First-principles data

- CoSn2Si in Cmce: DFT (PBE) net magnetic moment 0.00 μB per atom
- Ta3MoO8 in Immm, at 20 gigapascals: DFT (r2SCAN) net magnetic moment 0.19 μB per atom
- Ti2TaCo6Al3 in Pmm2, ε_biax = +1% in the (001) plane: optB86b-vdW net magnetic moment 0.03 μB per atom
- RbCo2F7 in Cmmm: DFT (r2SCAN) net magnetic moment 0.00 μB per atom